Simulation summary

monoclinic hafnium oxide, interstitial N paired with Ti replacing Hf, net spin 1 μB at charge 0 and 0 μB at charge -1 by DD-r2SCAN (remark: one charge is never the lowest (negative U); the host also self-traps holes; such values missed their lab check) -> FWHM at 0 K of the luminescence from hole capture by a centre of charge -1 0.58 eV
AlN (aluminum nitride), Ta replacing Al, net spin 0 μB at charge +2 and 1 μB at charge +1 by DD-r2SCAN (remark: such values missed their lab check) -> PL FWHM (0 K, electron capture, initial charge +2) 0.50 eV, FWHM at 0 K of the luminescence from hole capture by a centre of charge +1 0.52 eV
diamond cubic Si (Fd-3m), interstitial Si, net spin 0 μB at charge 0 and 1 μB at charge -1 by HSE06 (remark: such values missed their lab check) -> FWHM at 0 K of the luminescence from hole capture by a centre of charge -1 0.09 eV
alpha-alumina, oxygen divacancy, net spin 1 μB at charge +1 and 0 μB at charge 0 by HSE06 (remark: such values missed their lab check) -> PL FWHM (0 K, electron capture, initial charge +1) 0.67 eV, FWHM at 0 K of the luminescence from hole capture by a centre of charge 0 0.68 eV